Task: estimate the ωB97M-V/SMD//B3LYP-D4 with 12 explicit outer waters result for the proton dissociation step [Au(C3H3O4)(H2O)3]^2+ <=> [Au(C3H3O4)(OH)(H2O)2]^+ + H^+ in water (ligand, in any protonation state: malonate) (remark: this method missed its lab check; the method's mean absolute error on like measurements is 1.6 log units; a species may have a lower form).
Answer: pKa at 25 °C -3.7 and standard Gibbs energy of reaction at 25 °C -21.3 kJ/mol

Task: estimate the DLPNO-CCSD(T)/CBS//B3LYP-D4 plus ωB97M-V/SMD solvation with no outer waters and a literature proton hydration energy result for the aqueous equilibrium [Sc(H2PO4)(H2O)5]²⁺ ⇌ [Sc(HPO4)(H2O)5]⁺ + H⁺ (ligand, in any protonation state: phosphate) (remark: the same calculation in ωB97M-V/SMD missed its lab check; the method's mean absolute error on like measurements is 4.4 log units).
Answer: pKa at 25 °C 0.9